DFT results

rev-vdW-DF2 predicts that the band of the rock of CH3 bonded to Al (the lower in wavenumber of 2 such; one mode per cell) at the reacting site after the step AlMe2* → AlMe* + Me* (earlier: AlMe3 monomer dissociates at its bond to Me) on bare amorphous InGaZnO4 (1.2 nm² cell) (remark: such values missed their lab check in r2SCAN+rVV10; one small patch, and a learned potential made the glass; the product may have lower forms) has a wave number (harmonic) of 636 cm-1.
rev-vdW-DF2 predicts that the band of the O-H stretch of weakly hydrogen-bonded OH bonded to Si (the higher in wavenumber of 2 such; 2 modes per cell) at the reacting site before the step O-H* + Si(nPr)(OMe)3 → O-Si(OMe)3* + C3H8 on low-cristobalite SiO2(101) (single-silanol coverage: 4.9 nm⁻²) (cell area 1.6 nm²) (remark: such values missed their lab check in r2SCAN+rVV10) has an intensity-weighted mean harmonic frequency of 3623 cm-1.
PBEsol predicts that the band of the rock of CH3 bonded to N (the 2nd highest in wavenumber of 3 such; one mode per cell) at the reacting site after the step SiMe3* → SiMe2* + Me* (earlier: SiMe3(NMe2) dissociates at its bond to NMe2) on bare Ir(111) (1.0 nm² cell) (remark: such values missed their lab check in r2SCAN+rVV10; the product may have lower forms) has a wave number (harmonic) of 1075 cm-1.
PBEsol predicts that the band of the rock of BH2 bonded to two Si (one mode per cell) at the reacting site after the step BH3(g) → BH2* + H* (at neighbouring atoms of two dimers in one row (bare Si and bare Si)) on Si(001)-(2×1):H surface (termination intact outside the sites involved) (cell area 2.4 nm²) (remark: the product may have lower forms) has a wave number (harmonic) of 548 cm-1.
PBEsol gives the band of the C-C stretch of CH bonded to two C and Ru (mixed with the bend of CH bonded to two C and two Ru; the 2nd highest in wavenumber of 4 such; one mode per cell) at the reacting site after the step RuCp2 → C10H9Ru* + H* (RuCp2 dissociates at a C-H bond of a ring) on bare Ru(0001) (1.0 nm² cell) (remark: such values missed their lab check in r2SCAN+rVV10; the product may have lower forms) a wave number (harmonic) of 1267 cm-1.
r²SCAN+rVV10 predicts that the band of the Mo-O stretch of O bonded to Co and Mo (one mode per cell) at the reacting site after the step MoO2Cl2 → MoO2Cl* + Cl* on bare cobalt (0001) substrate (cell area 0.8 nm²) (remark: such values missed their lab check in r2SCAN+rVV10; the product may have lower forms) has a wave number (harmonic) of 827 cm-1.
PBEsol predicts that the band of the antisymmetric C-H stretch of CH3 bonded to N (4 modes per cell) at the reacting site after the step SiMe3(NMe2) → SiMe3* + NMe2* on bare (10-10) facet of GaN (cell area 1.0 nm²) (remark: the product may have lower forms) has an intensity-weighted mean harmonic frequency of 2909 cm-1.
RPBE at r²SCAN's lattice predicts that the complex formed by a tungsten atom occupying a hafnium lattice site and hydrogen in an interstitial position in monoclinic HfO2 in P21/c (charge 0, C1 symmetry, local vibrational mode: the highest of 3, mainly a stretch of W-H) has a wave number within the harmonic approximation of 2088 cm-1.
rev-vdW-DF2 predicts that the band of the bend of OH bonded to three Zn (the higher in wavenumber of 2 such; 4 modes per cell) at the reacting site before the step O-H* + HfCl4 → O-HfCl3* + HCl on hydroxylated wurtzite ZnO(0001), with 5.6 bridging OH per nm² (1.1 nm² cell) (remark: such values missed their lab check in r2SCAN+rVV10; the slab has an unscreened polarization field) has an intensity-weighted mean harmonic frequency of 582 cm-1.
r2SCAN predicts that the complex formed by a nitrogen atom occupying an oxygen lattice site and a vacancy on the oxygen sublattice in cuprite (Cu2O) (charge -1, Cs but nearly C3v symmetry, local vibrational mode: the highest of 3) (remark: its lab check passed, but had no case like this; the structure may be metastable in r2SCAN) has a wave number within the harmonic approximation of 713 cm-1 and a harmonic frequency ω with nitrogen-15 substituted for the defect's nitrogen-14 atom of 694 cm-1.
rev-vdW-DF2 gives the band of the in-plane vibration of H bonded to three Rh (the higher in wavenumber of 2 such; one mode per cell) at the reacting site before the step Cl* + H* → HCl (earlier: HCl dissociates at a bond to H) on bare Rh(111) (1.0 nm² cell) (remark: such values missed their lab check in r2SCAN+rVV10) a wave number (harmonic) of 762 cm-1.
PBEsol at r²SCAN's lattice gives a magnesium atom occupying a silicon lattice site in 4H-SiC (4H polytype, charge -1, nearly C3v symmetry, local vibrational mode: the 2nd highest of 4, mostly of atoms other than the defect's Mg, in a phonon gap) (remark: its lab check passed, but had no case like this) a vibrational wavenumber in the harmonic approximation using a cell with 96 sites and a single k point of 659 cm-1.